Computed values

At the r²SCAN level, an O atom (bonded to 3 Ga at 1.84 to 2.11 Å) in amorphous indium gallium oxide with an atomic In:Ga ratio of 1:2 (defect-free quenched configuration #7) (remark: such values missed their lab check; a learned potential made the glass) shows a ¹⁷O quadrupolar coupling constant C_Q of 4.50 MHz and an electric-field-gradient (EFG) asymmetry η of 0.64.

According to LAK on r2SCAN geometries, an O atom (bonded to 3 In; to 3 In and 1 Ga without the defect; 3.65 Å from the defect) at an O vacancy holding one H (charge -1; as H on metal; the missing O was bonded to 3 In and 1 Ga; nearest metals Ga at 1.7 Å, In at 2.0 Å, In at 2.4 Å, In at 2.7 Å and In at 2.9 Å) in amorphous indium gallium oxide with an atomic In:Ga ratio of 1:1 (remark: such values missed their lab check; a learned potential made the glass; the structure isn't a minimum in HSE06; it may ionize in a larger cell; metals trap two of the electrons, and in HSE06 such forms are almost never as stable as charge +1) has a ¹⁷O quadrupolar coupling constant C_Q of 2.92 MHz.

At the LAK on r2SCAN geometries level, an O atom (bonded to 4 In; to 3 In without the defect; 3.58 Å from the defect) at an O vacancy (charge +2; the missing O was bonded to 2 In and 1 Zn; nearest metals In at 2.1 Å, Zn at 2.4 Å, In at 3.0 Å, Zn at 3.0 Å and In at 3.2 Å) in amorphous indium zinc oxide with an atomic In:Zn ratio of 2:1 (remark: such values missed their lab check; a learned potential made the glass; includes a lasting rearrangement of the glass) shows a ¹⁷O quadrupolar coupling constant C_Q of -2.09 MHz.

At the HSE06 on r2SCAN geometries level, an O atom (bonded to 4 In at 2.09 to 2.52 Å) in amorphous indium gallium oxide with an atomic In:Ga ratio of 2:1 (defect-free quenched configuration #3) (remark: such values missed their lab check; a learned potential made the glass) shows a ¹⁷O quadrupolar coupling constant C_Q of 3.49 MHz.

At the HSE06 on r2SCAN geometries level, an O atom (bonded to 2 In and 1 Ga; 3.57 Å from the defect) at interstitial H (charge -1; as H on metal; nearest metals Ga at 1.6 Å, Ga at 2.9 Å, In at 3.0 Å, Zn at 3.5 Å and Ga at 3.5 Å) in amorphous InGaZnO_x (In/Ga/Zn molar ratio 3/2/1) (remark: such values missed their lab check; a learned potential made the glass; usually not the lowest form at this charge) shows a ¹⁷O quadrupolar coupling constant C_Q of 4.57 MHz.

At the HSE06 on r2SCAN geometries level, an O atom (bonded to 3 Ga; 3.98 Å from the defect) at an O vacancy holding two H (charge +2; as one H on metal and a hydroxyl; the missing O was bonded to 3 Ga; nearest metals Ga at 1.8 Å, Ga at 2.0 Å, Ga at 2.2 Å, Ga at 3.1 Å and Zn at 3.6 Å) in amorphous gallium zinc oxide with an atomic Ga:Zn ratio of 5:1 (remark: such values missed their lab check; a learned potential made the glass) shows a ¹⁷O quadrupolar coupling constant C_Q of 5.30 MHz.

At the r²SCAN level, an O atom (bonded to 3 Ga; 3.80 Å from the defect) at an O vacancy holding one H (charge +1; as H on metal; the missing O was bonded to 1 In and 2 Ga; nearest metals Ga at 1.8 Å, Ga at 1.9 Å, In at 2.4 Å, Ga at 3.2 Å and Ga at 3.5 Å) in amorphous InGaZnO_x (In/Ga/Zn molar ratio 1/4/1) (remark: such values missed their lab check; a learned potential made the glass) shows a ¹⁷O quadrupolar coupling constant C_Q of 5.79 MHz and an electric-field-gradient (EFG) asymmetry η of 0.41.

According to HSE06 on r2SCAN geometries, an O atom (bonded to 2 Ga and 1 Zn at 1.83 to 1.91 Å) in amorphous gallium zinc oxide with an atomic Ga:Zn ratio of 2:1 (defect-free quenched configuration #7) (remark: such values missed their lab check; a learned potential made the glass) has a ¹⁷O quadrupolar coupling constant C_Q of 4.18 MHz.

According to r²SCAN, an O atom (bonded to 1 Ga and 2 Zn at 1.83 to 1.98 Å) in amorphous InGaZnO_x (In/Ga/Zn molar ratio 2/3/1) (defect-free quenched configuration #8) (remark: such values missed their lab check; a learned potential made the glass) has a ¹⁷O quadrupolar coupling constant C_Q of 3.67 MHz and an electric-field-gradient (EFG) asymmetry η of 0.66.

According to r²SCAN, an O atom (bonded to 1 In and 2 Ga; 3.80 Å from the defect) at interstitial H (charge +1; as a hydroxyl; nearest metals Ga at 2.5 Å, Ga at 2.6 Å, In at 2.8 Å, Ga at 2.8 Å and Ga at 2.8 Å) in amorphous In-Ga oxide (In:Ga = 1:5) (remark: such values missed their lab check; a learned potential made the glass; includes a lasting rearrangement of the glass) has a ¹⁷O quadrupolar coupling constant C_Q of 4.97 MHz and an electric-field-gradient (EFG) asymmetry η of 0.70.